DFT results

1. Ta2Mn3Fe (Cmcm, no. 63): PBEsol+DMFT at 600 K with a fixed double counting, paramagnetic DMFT gap in the paramagnetic phase 0.0 eV, DFT+DMFT mass enhancement factor 1.75, Sommerfeld parameter γ per f.u. in dynamical mean-field theory (DMFT) 49.2 mJ/(mol K²), largest instantaneous local magnetic moment along one axis from DMFT 2.20 μ_B, largest screened local moment along one axis from paramagnetic DMFT 0.83 μ_B
2. SbAsTe2Se (Pnma, no. 62): r2SCAN+rVV10 magnetic moment per atom 0.00 μB per atom